Calculated properties

Ru solute at the Σ5(210)[001] STGB in fcc Cu, preferred segregation site, areal solute density 1/0.86 nm⁻² | r2SCAN | r_min(Ru–Cu) measured from the solute 2.62 Å | atoms-in-molecules (AIM) charge of the Ru solute atom -0.15 e | Hirshfeld spin moment of the Ru solute 0.71 μB | Voronoi volume VV of solute Ru 13.6 Å^3